Computed values

compound & space group & theory & enthalpy of mixing ΔH_mix from the F-43m end members InP and InSb [meV atom⁻¹] \\
\hline
In4Sb3P & P-43m & DFT (LDA) & 31.81 \\